When rhodium aluminide (space group Pm-3m) (under [110] uniaxial tensile stress) is calculated with r²SCAN (remark: past the first instability in r2SCAN), the frequency of the softest non-translational phonon mode in a small supercell under 10% tensile strain (negative values denote imaginary modes) is 2.60 THz, the frequency of the softest non-translational phonon mode in a small supercell under 12.5% tensile strain (negative values denote imaginary modes) is 2.16 THz and the frequency of the softest non-translational phonon mode in a small supercell under 20% tensile strain (negative values denote imaginary modes) is -3.56 THz.

We ran r²SCAN on Pd2Si (space group P-62m) (Fe2P-type structure, in tension along [0001], other stresses relaxed) (remark: past the first instability in r2SCAN) and found that its frequency of the softest non-translational phonon mode in a small supercell under 12.5% tensile strain (negative values denote imaginary modes) is -0.45 THz, its frequency of the softest non-translational phonon mode in a small supercell under 15% tensile strain (negative values denote imaginary modes) is -2.05 THz, its frequency of the softest non-translational phonon mode in a small supercell under 22.5% tensile strain (negative values denote imaginary modes) is -3.88 THz and its frequency of the softest non-translational phonon mode in a small supercell under 35% tensile strain (negative values denote imaginary modes) is -5.37 THz.

When nickel disilicide (space group Fm-3m) (fluorite structure, uniaxial tension along [110], all other stress components relaxed) is calculated with r²SCAN, the frequency of the softest non-translational phonon mode in a small supercell under 12.5% tensile strain (negative values denote imaginary modes) is 2.80 THz and the frequency of the softest non-translational phonon mode in a small supercell under 15% tensile strain (negative values denote imaginary modes) is 2.16 THz.

We ran r²SCAN on niobium trialuminide (space group I4/mmm) (D0₂₂ structure, uniaxial strain normal to (100), lateral dimensions fixed) (remark: past the first instability in r2SCAN) and found that its frequency of the softest non-translational phonon mode in a small supercell under 18% tensile strain (negative values denote imaginary modes) is -0.39 THz and its frequency of the softest non-translational phonon mode in a small supercell under 21% tensile strain (negative values denote imaginary modes) is -2.11 THz.

We ran r²SCAN on scandium trialuminide (space group Pm-3m) (L1_2 structure, uniaxial strain normal to (111), lateral lattice fixed) and found that its frequency of the softest non-translational phonon mode in a small supercell under 15% tensile strain (negative values denote imaginary modes) is 1.51 THz.

We ran r²SCAN on dititanium nitride (space group P4₂/mnm) (anti-rutile-type structure, in tension along [100], other stresses relaxed) and found that its frequency of the softest non-translational phonon mode in a small supercell under 22.5% tensile strain (negative values denote imaginary modes) is 3.81 THz.

When boron arsenide (space group F-43m) (pure shear stress on the (001) plane in the [110] direction) is calculated with r²SCAN, the frequency of the softest non-translational phonon mode in a small supercell under 24.5% shear strain (negative values denote imaginary modes) is 4.21 THz.

When Ru (space group Fm-3m) (in uniaxial strain normal to (100), lateral lattice held) is calculated with r²SCAN (remark: run without spin, though a magnetic state lies lower at the highest stress; past the first instability in r2SCAN), the frequency of the softest non-translational phonon mode in a small supercell under 9% tensile strain (negative values denote imaginary modes) is -2.06 THz, the frequency of the softest non-translational phonon mode in a small supercell under 12% tensile strain (negative values denote imaginary modes) is -3.00 THz and the frequency of the softest non-translational phonon mode in a small supercell under 21% tensile strain (negative values denote imaginary modes) is -4.17 THz.

When barium fluoride (space group Fm-3m) (cubic fluorite, shear plane (001), shear direction [110], all other σij = 0) is calculated with r²SCAN, the frequency of the softest non-translational phonon mode in a small supercell under 14% shear strain (negative values denote imaginary modes) is 1.81 THz and the frequency of the softest non-translational phonon mode in a small supercell under 21% shear strain (negative values denote imaginary modes) is 1.04 THz.

When copper dialuminide (space group I4/mcm) (C16-type, sheared along [1-11] on the (110) plane, remaining stresses relaxed to zero) is calculated with r²SCAN, the frequency of the softest non-translational phonon mode in a small supercell under 17.5% shear strain (negative values denote imaginary modes) is 2.59 THz.

When cobalt aluminide (space group Pm-3m) (under [211] uniaxial tensile stress) is calculated with r²SCAN (remark: run without spin, though a magnetic state lies lower at the highest stress), the frequency of the softest non-translational phonon mode in a small supercell under 15% tensile strain (negative values denote imaginary modes) is 2.88 THz.

When quicklime (space group Fm-3m) (under [100] uniaxial tensile stress) is calculated with r²SCAN (remark: past the first instability in r2SCAN), the frequency of the softest non-translational phonon mode in a small supercell under 10% tensile strain (negative values denote imaginary modes) is -2.51 THz and the frequency of the softest non-translational phonon mode in a small supercell under 15% tensile strain (negative values denote imaginary modes) is -4.36 THz.

We ran r²SCAN on ruthenium monosilicide (space group Pm-3m) ([111] tensile test at a constant confining pressure of 4 GPa, other stresses relaxed, stress and strain measured from the hydrostatically compressed state) and found that its frequency of the softest non-translational phonon mode in a small supercell under 5% tensile strain (negative values denote imaginary modes) is 3.15 THz and its frequency of the softest non-translational phonon mode in a small supercell under 7.5% tensile strain (negative values denote imaginary modes) is 1.53 THz.

When Ni2Al3 (space group P-3m1) (D513 structure, in shear on (11-20) along [0001], other stresses relaxed) is calculated with r²SCAN (remark: the indices depend on the axes' setting, which may be turned 180° about c from the usual one), the frequency of the softest non-translational phonon mode in a small supercell under 17.5% shear strain (negative values denote imaginary modes) is 3.12 THz.

We ran r²SCAN on InAs (space group F-43m) (in tension along [211], other stresses relaxed) and found that its frequency of the softest non-translational phonon mode in a small supercell under 17.5% tensile strain (negative values denote imaginary modes) is 1.04 THz.

When InN (space group P63mc) (wurtzite structure, in tension along [10-10], other stresses relaxed) is calculated with r²SCAN, the frequency of the softest non-translational phonon mode in a small supercell under 16.2% tensile strain (negative values denote imaginary modes) is 2.06 THz.